First-principles data

CuO2 (space group R-3m) by LDA (VWN) -> calculated band gap Eg 0.00 eV
ZrSi4C5 (space group R3m) by DFT (r2SCAN) -> calculated band gap Eg 0.96 eV
PbGe2Si5 (space group Pmm2, No. 25), pressure: 4 GPa by TASK (remark: doubtful: so small a gap may close between the k-points) -> calculated band gap Eg 0.09 eV
HfCdCu2Se2Te2 (space group Fmm2, No. 42) by hybrid DFT (HSE06) -> calculated band gap Eg 1.57 eV
C20H14N2S6 (space group P2_1/c, No. 14), pressure: 4.5 GPa by r2SCAN+D3(BJ) -> calculated band gap Eg 0.56 eV
Ti3Nb2Si4 (space group P2_1/c, No. 14) by hybrid DFT (HSE06) -> calculated band gap Eg 0.00 eV
Ni5Co4Cu3 (space group Pmm2, No. 25), pressure: 5 GPa by AM05 -> calculated band gap Eg 0.00 eV
Sr3In2O6 (space group I4/mmm), +1.5% biaxial strain in the (001) plane, other dimensions held by hybrid DFT (HSE06) -> calculated band gap Eg 2.09 eV